DFT results

Zr₂Ta₂AlC₃ (P3m1), neutral aluminum vacancy defect (next to 6 Al and 6 Zr), periodic cell with 48 atoms; r2SCAN; average displacement of first-nearest-neighbor atoms away from the defect site -0.008 Å; maximum displacement of a host atom from its unrelaxed position 0.038 Å
CaFeIrP₂ (I4̄m2), neutral iridium vacancy defect, periodic cell with 25 atoms; r2SCAN; average displacement of first-nearest-neighbor atoms away from the defect site -0.241 Å; maximum displacement of a host atom from its unrelaxed position 0.255 Å
Ti₅Ru₆Al (Immm), neutral titanium vacancy defect (site 1 of 3), periodic cell with 24 atoms; r2SCAN; average displacement of first-nearest-neighbor atoms away from the defect site -0.002 Å; maximum displacement of a host atom from its unrelaxed position 0.070 Å
Y₃Ir₇B₂ (C2/m), neutral yttrium vacancy defect (20-fold site), periodic cell with 36 atoms; r2SCAN; average displacement of first-nearest-neighbor atoms away from the defect site -0.037 Å; maximum displacement of a host atom from its unrelaxed position 0.447 Å
Cd₇S₅Se₂ (I4̄m2), neutral cadmium vacancy defect (site 1 of 4), periodic cell with 28 atoms; r2SCAN; average displacement of first-nearest-neighbor atoms away from the defect site -0.055 Å; maximum displacement of a host atom from its unrelaxed position 0.134 Å
Ba₂MgAg₇ (P4̄m2), neutral magnesium on the silver site (site 5 of 5), periodic cell with 30 atoms; r2SCAN; average displacement of first-nearest-neighbor atoms away from the defect site 0.146 Å; maximum displacement of a host atom from its unrelaxed position 0.444 Å
Cd2Zn3S3Se2 (Cm), neutral S vacancy (next to 1 Cd and 3 Zn), 30-atom cell; HSE06; average displacement of first-nearest-neighbor atoms away from the defect site 0.033 Å; maximum displacement of a host atom from its unrelaxed position 0.736 Å
NbPtGe (P21/m), neutral Nb vacancy (next to 5 Ge and 5 Pt), 36-atom cell; r2SCAN; average displacement of first-nearest-neighbor atoms away from the defect site -0.061 Å; maximum displacement of a host atom from its unrelaxed position 0.448 Å